Simulation summary

Calculations on NaBa16Cu31O32(10-1) surface in C2/m with r²SCAN yield a surface formation energy of 0.65 J m-2. With r²SCAN, we obtain for Lu3Ga5O12(100) surface in Ia-3d (remark: may be polar) a surface formation energy of 2.09 J m-2. Calculations on Sc5HfN5(101) surface in C2/m with r²SCAN yield a surface formation energy of 1.43 J m-2. Calculations on the (11-21) surface of SrRh6As4 in P-6m2 with r²SCAN yield a surface formation energy of 1.27 J m-2. With r²SCAN, we obtain for the (11-24) surface of KAuTe in P63/mmc a surface formation energy of 0.24 J m-2. With r²SCAN, we obtain for Mg2Cd2TeSe3(11-1) surface in C2 a surface formation energy of 0.40 J m-2. With r²SCAN, we obtain for Ta3Nb2Ge4(11-3) surface in P21/c a surface formation energy of 1.63 J m-2. With r2SCAN+U, we obtain for orthorhombic Ni3(AsO4)2(120) surface a surface formation energy of 1.24 J m-2. With r²SCAN, we obtain for Cd3ZnS4(211) surface in P-43m a surface formation energy of 0.67 J m-2. Calculations on In4GeSe4(210) surface in Pa-3 with r2SCAN+rVV10 yield a surface formation energy of 0.65 J m-2. Calculations on Al2SiS(110) surface in I-42d with r²SCAN yield a surface formation energy of 0.83 J m-2. With r²SCAN, we obtain for X2-Lu2SiO5(20-1) surface a surface formation energy of 1.19 J m-2. Calculations on Hg3TeS2(010) surface in Cc with r2SCAN+rVV10 yield a surface formation energy of 0.27 J m-2. Calculations on perovskite CaSnO3(001) surface with r²SCAN yield a surface formation energy of 1.44 J m-2. With r²SCAN, we obtain for Cu2GaAlO4(100) surface in P2/m a surface formation energy of 0.96 J m-2. With r²SCAN, we obtain for Li2ZrTeO6(01-15) surface in R3 (remark: may be polar) a surface formation energy of 1.56 J m-2. With r²SCAN, we obtain for ThCr2Si2-type YIr2Si2(103) surface a surface formation energy of 1.87 J m-2. With r2SCAN+rVV10, we obtain for the (100) surface of CaSbS2Br in C2/m a surface formation energy of 0.36 J m-2. With RPBE, we obtain for Cu5Ag3(001) surface in P4/mmm a surface formation energy of 0.63 J m-2. With r²SCAN, we obtain for the (100) surface of Fe5Ga2Si in P4/mmm a surface formation energy of 1.45 J m-2. Calculations on the (30-31) surface of HfNi6Si4 in P-6m2 (no spin) with r²SCAN yield a surface formation energy of 1.99 J m-2. With r2SCAN+rVV10, we obtain for Rb2Pb2Te3(010) surface in C2/c a surface formation energy of 0.27 J m-2. With r²SCAN, we obtain for MgP2(100) surface in Pna21 a surface formation energy of 0.55 J m-2. With r2SCAN+rVV10, we obtain for Ag2Ga2SeS3(30-1) surface in C2 a surface formation energy of 0.61 J m-2.